Calculated properties

## a-HfO2 (6.7 OH/nm²), reaction O-[C3H7Cl2Si]* + HfCl4 → O-HfCl3* + [C3H7Cl2Si]Cl* at a full inhibitor layer of trichloro(propyl)silane (bound by Si(nPr)Cl3 + H* → SiC3H7Cl2* + HCl; 2.5 per nm²), less one molecule per cell,, simulation cell cross-section 1.19 nm²
r²SCAN+rVV10 results
remark: an unconfirmed saddle; one patch of a glass that a learned potential made
d(Si–Cl) of the reacting pair at the TS: 2.18 Å
d(Hf–O) of the reacting pair at the TS: 1.92 Å
d(Si–O) of the reacting pair at the TS: 2.45 Å
d(Hf–Cl) of the reacting pair at the TS: 3.68 Å

## bare TiN(100) surface, reaction Si2Cl6 → Si(SiCl3)Cl2* + Cl* at a full inhibitor layer of aniline (bound by aniline → C6H6N* + ½ H2; 4.5 per nm²), simulation cell cross-section 1.78 nm²
r²SCAN+rVV10 results
d(Si–Cl) of the reacting pair at the TS: 2.44 Å
d(Cl–Ti) of the reacting pair at the TS: 3.17 Å